Computed values

1. AgRh2Ba4 [No. 122], Pt-for-Ag substitution (PtAg), 1/4 substitution: hybrid DFT (HSE06) (remark: doubtful: it includes the strain energy of another functional's geometry) ΔE_sub -1.22 eV
2. Cd2Hg2SSe3 [R3m], neutral Se-on-S antisite, 32-atom cell, from the pure elements: DFT (r2SCAN) energy of formation 0.03 eV
3. Al2SiS [No. 122]: hybrid DFT (HSE06) computed energy band gap 1.77 eV
4. rock-salt ScS [No. 225], vanadium-for-Sc substitution, 1/16 substitution: DFT-LDA N(E) within ~0.4 eV of E_F 0.587 states/eV per atom, spin polarization near E_F 6.71 %, total magnetic moment per cell 2.583 Bohr magnetons, largest atomic spin magnetic moment 2.203 Bohr magnetons
5. RbPS3 [Immm], (110) surface, 16.1 Å film: DFT (PBEsol) surface energy σ 0.07 J m-2
6. NbTa8(110) surface [No. 139], d_slab = 13.9 Å: mBEEF computed energy band gap 0.00 eV
7. Co4Ni5 [I4/mmm], (100) surface, 11.0 Å film: hybrid DFT (HSE06) magnetization M 1.33 Bohr magnetons per atom
8. In2F3 [No. 12]: DFT (r2SCAN) computed direct gap E_g,dir 2.200 eV